GaN$_{4}$Sc$_{2}$Y (P4/mmm) | PBE | theoretical band gap: 0.3 eV
GeSi$_{3}$ (R3m), -1.5% biaxial strain in the (0001) plane | HSE06 | theoretical band gap: 1.0 eV
AlGaInO$_{6}$Sc (R3) | LDA | theoretical band gap: 2.8 eV
O$_{4}$TaV (Cmmm), on the lattice of TaNbO4 | HSE06 | theoretical band gap: 0.0 eV
Ag$_{2}$S$_{4}$SnZn (I$\bar{4}$2m) | GW (G0W0@PBE) | theoretical band gap: 0.7 eV
TaSbO5 (Pmma) | HSE03 | theoretical band gap: 1.5 eV
CuHfF6 (P-1) | WC | theoretical band gap: 0.0 eV
AlGaN$_{4}$Y$_{2}$ (Cmmm) | TPSS | theoretical band gap: 0.6 eV
AlIrRuTi (P4mm), at 6 GPa | HSE06 | theoretical band gap: 0.0 eV
Ge2NF (Aem2), at 4.5 GPa | rev-vdW-DF2 | theoretical band gap: 0.3 eV
RbCeOSe (Pmm2), +3.6% biaxial strain in the (001) plane | PBE+D3(BJ) | theoretical band gap: 0.0 eV
NbO$_{5}$Ta (Pm) | GW (G0W0@PBE) | theoretical band gap: 3.0 eV